Within DFT-r2SCAN, monoclinic GeSi3C3Sn (space group #8) (biaxial ε_∥ = +1%, (100) plane) is found to have a longest distance from Ge to its first shell of neighbours of 2.501 Å and a strain normal to the (100) plane of -0.273 %. Within DFT-PBEsol, orthorhombic titanium vanadium germanide TiVGe2 (space group #47) (at 1.5 GPa) is found to have a longest distance from Ge to its first shell of neighbours of 2.918 Å and a change in volume of -1.039 %. NaGe2N3 (space group Cmc21) was studied in DFT-PBE, where its longest distance from Ge to its first shell of neighbours equals 1.898 Å. Within DFT-r2SCAN, Ti4Si3Ge (space group Fmmm) (-1.2% uniaxial strain along [001]) is found to have a longest distance from Ge to its first shell of neighbours of 2.851 Å and a mean transverse strain of 0.349 %. Within DFT-r2SCAN, monoclinic ordered Sn0.4Ge0.6S0.2Se0.8 (space group #8) (biaxial ε_∥ = -0.5%, (001) plane) is found to have a longest distance from Ge to its first shell of neighbours of 3.419 Å and a strain normal to the (001) plane of 0.451 %. Within DFT-PBEsol, orthorhombic ZrGe2SiO8 (space group #65) (biaxial ε_∥ = +1.6%, (001) plane) is found to have a longest distance from Ge to its first shell of neighbours of 1.939 Å and a strain normal to the (001) plane of -0.918 %. monoclinic Si2CGe (space group #8) (biaxial ε_∥ = -2%, (001) plane) was studied in DFT-PBEsol, where its longest distance from Ge to its first shell of neighbours equals 2.462 Å and its strain normal to the (001) plane equals 1.503 %. Within DFT-r2SCAN, monoclinic ordered TaWGe1.5Si2.5 (space group #6) (uniaxial [001] strain of +1.2%) is found to have a longest distance from Ge to its first shell of neighbours of 2.769 Å and a mean transverse strain of -0.141 %. Within DFT-PBE, orthorhombic ordered Sr3Si0.5Ge0.5O (space group #51) (biaxial ε_∥ = +2.4%, (001) plane) is found to have a longest distance from Ge to its first shell of neighbours of 3.339 Å and a strain normal to the (001) plane of -1.268 %. Within DFT-PBE, monoclinic ordered GeS0.5Te0.5 (space group #6) (biaxial ε_∥ = +1.6%, (001) plane) is found to have a longest distance from Ge to its first shell of neighbours of 2.557 Å and a strain normal to the (001) plane of -0.073 %. KGe3P3 (space group Pmc21) (+1.2% biaxial strain in the (001) plane) was studied in DFT (LDA), where its longest distance from Ge to its first shell of neighbours equals 2.513 Å and its strain normal to the (001) plane equals -0.981 %. monoclinic ordered Ge0.5Si2.5N4 (space group #6) (biaxial ε_∥ = +0.8%, (010) plane) was studied in DFT (LDA), where its longest distance from Ge to its first shell of neighbours equals 1.833 Å and its strain normal to the (010) plane equals -0.331 %.